Within r²SCAN with HSE06 band edges, Ni on Sc's site in Ni2Sc2O7 (space group Fd-3m) is found to have a number of unpaired spins in charge state +1 of 2, a number of unpaired spins in charge state 0 of 3 and a number of unpaired spins in charge state -1 of 2.
Mo on Nb's site in Nb9O21(PO4) (space group I-4) (site 8g at 0.11 0.22 -0.01) was studied in r²SCAN with HSE06 band edges (remark: further charges may be stable; By its imaginary polar vibration the perfect crystal would distort at 0 K, and these numbers are for the undistorted form; Its formation energy is below zero at every Fermi level, so either the crystal takes up this defect in bulk, or a competing phase that would limit it isn't listed), where its number of unpaired spins in charge state +1 equals 0.00 and its number of unpaired spins in charge state 0 equals 1.
Within r²SCAN with HSE06 band edges, an As vacancy in monoclinic BeSiAsP (space group Cc) is found to have a number of unpaired spins in charge state +1 of 0.00, a number of unpaired spins in charge state 0 of 1 and a number of unpaired spins in charge state -1 of 0.00.
Within r²SCAN with HSE06 band edges, an Al atom occupying a Hf lattice site in monoclinic HfSnSi₂O₇ (space group C2) is found to have a number of unpaired spins in charge state +1 of 0.00, a number of unpaired spins in charge state 0 of 1 and a number of unpaired spins in charge state -1 of 0.00.
Within r²SCAN with HSE06 band edges, La on Sr's site in Sr7Hf(BO3)6 (space group R-3) (site 3a at 0 0 0) (remark: further charges may be stable) is found to have a number of unpaired spins in charge state +1 of 0.00 and a number of unpaired spins in charge state 0 of 1.
Cu vacancy in CuBO2 (space group I-42d) was studied in r²SCAN with HSE06 band edges (remark: further charges may be stable; Its formation energy is below zero at every Fermi level, so either the crystal takes up this defect in bulk, or a competing phase that would limit it isn't listed), where its number of unpaired spins in charge state 0 equals 1 and its number of unpaired spins in charge state -1 equals 0.00.
Within r²SCAN+rVV10 with HSE06 band edges, an O atom occupying a Te lattice site in hexagonal ZnTe (space group P6₃mc) is found to have a number of unpaired spins in charge state 0 of 0.00, a number of unpaired spins in charge state -1 of 1 and a number of unpaired spins in charge state -2 of 0.00.
Ga vacancy in MgScGaO4 (space group Imma) was studied in r²SCAN with HSE06 band edges, where its number of unpaired spins in charge state -2 equals 1 and its number of unpaired spins in charge state -3 equals 0.00.
A Zn vacancy in rhombohedral ZnAlAsSe (space group R3m) was studied in r²SCAN with HSE06 band edges (remark: further charges may be stable), where its number of unpaired spins in charge state -1 equals 1 and its number of unpaired spins in charge state -2 equals 0.00.
Within r²SCAN with HSE06 band edges, As on Se's site in Sc2Se3 (space group Fddd) (site 32h at 0.12 0.37 0.21) (remark: further charges may be stable) is found to have a number of unpaired spins in charge state 0 of 1 and a number of unpaired spins in charge state -1 of 0.00.
Within r²SCAN with HSE06 band edges, a F atom occupying an O lattice site in monoclinic AuAsOS (space group P2₁) (Wyck. 2a, frac. coords. 0.08 -0.08 0.47) is found to have a number of unpaired spins in charge state +1 of 0.00, a number of unpaired spins in charge state 0 of 1 and a number of unpaired spins in charge state -1 of 0.00.
A K atom occupying a Ba lattice site in monoclinic BaGa₂Ge₂O₈ (space group P2₁/c) was studied in r²SCAN with HSE06 band edges (remark: further charges may be stable), where its number of unpaired spins in charge state 0 equals 1 and its number of unpaired spins in charge state -1 equals 0.00.
Within r²SCAN with HSE06 band edges, a Mg atom occupying a Na lattice site in tetragonal Rb₂NaHoF₆ (space group I4/m) (remark: further charges may be stable) is found to have a number of unpaired spins in charge state +1 of 0.00 and a number of unpaired spins in charge state 0 of 1.
A B atom occupying a C lattice site in 3C-SiC (space group F4̄3m) was studied in r²SCAN with HSE06 band edges (remark: further charges may be stable), where its number of unpaired spins in charge state 0 equals 1 and its number of unpaired spins in charge state -1 equals 0.00.
The Cu self-interstitial in triclinic Cu₂WO₄ (space group P1̄) was studied in r²SCAN with HSE06 band edges, where its number of unpaired spins in charge state +1 equals 0.00 and its number of unpaired spins in charge state 0 equals 1.
Si on Al's site in CaAl2O4 (space group P21/m) (site 2e at 0.84 0.25 0.89) was studied in r²SCAN with HSE06 band edges (remark: further charges may be stable), where its number of unpaired spins in charge state +1 equals 0.00 and its number of unpaired spins in charge state 0 equals 1.